First-principles data

α-alumina (space group R-3c), Si-Hf pair (Si_Al–Hf_Al), charge -1, spin 1/2, about C3 symmetry, nucleus: O with 4 Al at 1.86 to 1.98 Å, 3.0 Å from the atom with the most spin, mean of 3 alike
functional: HSE06
remark: this charge is never the stable one
principal ¹⁷O hyperfine value (smallest in size): -30.3 MHz
principal ¹⁷O hyperfine value (middle in size): -30.4 MHz
principal ¹⁷O hyperfine value (largest in size): -40.8 MHz
core-polarization part of the isotropic ¹⁷O hyperfine coupling: 1.97 MHz

baddeleyite (zirconia), O-Ta pair (O_i–Ta_Zr), charge 0, spin 1/2, about C1 symmetry, nucleus: O with 3 Zr at 2.06 to 2.12 Å, 4.4 Å from the atom with the most spin
functional: HSE06
remark: this charge is never the stable one
principal ¹⁷O hyperfine value (smallest in size): -2.32 MHz
principal ¹⁷O hyperfine value (middle in size): -2.45 MHz
principal ¹⁷O hyperfine value (largest in size): -11.3 MHz
core-polarization part of the isotropic ¹⁷O hyperfine coupling: 2.33 MHz

monoclinic hafnium oxide, Y-Ta pair (Y_Hf–Ta_Hf), charge -1, spin 1/2, about C1 symmetry, nucleus: O with 3 Hf at 2.11 to 2.28 Å and 1 Ta at 2.21 Å, 2.21 Å from the atom with the most spin
functional: HSE06
principal ¹⁷O hyperfine value (smallest in size): 3.34 MHz
principal ¹⁷O hyperfine value (middle in size): 5.27 MHz
principal ¹⁷O hyperfine value (largest in size): -7.45 MHz
core-polarization part of the isotropic ¹⁷O hyperfine coupling: 1.58 MHz